Simulation summary

| Crystal | System | Method | Remark | Number of contacts from film Al to electrode N, normalized by interface area [per nm²] | Shortest Al(film)–N(electrode) distance [Å] | Average contact length d_avg from aluminum in the film to nitrogen in the electrode [Å] | Number of contacts from film Al to electrode V, normalized by interface area [per nm²] | Shortest Al(film)–V(electrode) distance [Å] | Mean separation of film Al and electrode V atoms in contact across the interface [Å] |
|---|---|---|---|---|---|---|---|---|---|
| wurtzite AlN(0001) slab between two VN(001) contacts held at equal potential | 8 cation planes thick, rock-salt VN strained to fit the film, abrupt single-domain model, at the interface that the polarization points toward | r²SCAN+rVV10 | not checked against measurements; the electrode is strained by up to 7.3%; an electrode reconstructed | 10.3 | 1.89 | 1.92 | 22.3 | 2.90 | 3.09 |